First-principles data

1. Fe2VO5 (Cc, No. 9): r²SCAN+U maximum altermagnetic spin splitting 0.19 eV, average altermagnetic spin splitting 0.026 eV, energy by which the lowest altermagnetic ordering is favored over its best non-AM competitor 29.1 meV per magnetic atom
2. K2SnSeS (Pnma): r²SCAN calculated band-gap energy 0.7 eV
3. Y4PtGa12 (Im-3m, No. 229): r²SCAN ρ_calc 7.31 g cm⁻³, decomposition energy ΔE_d (compound minus competing phases) 0 meV per atom, cohesive energy (E_coh) 3.98 eV per atom, DOS at E_F 0.19 per eV per atom
4. Mn2CoSb (Cmcm, No. 63): r²SCAN V/N 16 Å3/atom
5. SrCa2Bi2 (Pnma, No. 62): r²SCANh V/N 36 Å3/atom
6. ordered In0.4Ga0.2Al0.4P (I-4m2, No. 119): HSE06 calculated band-gap energy 2.2 eV
7. lithium sulfide (Li2S) (P6_3/mmc, No. 194): HSE06 calculated E_g (direct) 4.70 eV, ρ_calc 1.83 g cm⁻³, decomposition energy ΔE_d (compound minus competing phases) 136 meV per atom [expt.: Li2S (Fm-3m): density = 1.66 g/cm³]
8. AuInTe2 (I-42m, No. 121): r²SCAN+rVV10 ρ_calc 7.05 g cm⁻³, decomposition energy ΔE_d (compound minus competing phases) 7 meV per atom, cohesive energy (E_coh) 3.14 eV per atom
9. LiNi2Si2 (I4/mmm, No. 139): r²SCAN incompressibility 119 GPa
10. AgBiOS (P4/nmm, No. 129): HSE06 calculated E_g (direct) 1.70 eV
11. B-type dysprosium oxide: r²SCAN ρ_calc 9.04 g cm⁻³, decomposition energy ΔE_d (compound minus competing phases) 29 meV per atom [expt.: Dy2O3 (Ia-3): density = 8300 kg/m³, or 8.3 g/cm³]
12. Rb2PtBr5 (I4/mmm, No. 139): HSEsol calculated band-gap energy 1.0 eV